formula & symmetry & method & net magnetic moment μ [μ_B/atom] \\
\hline
Li₂MgPtSi & R3m & r²SCAN & 0.0 \\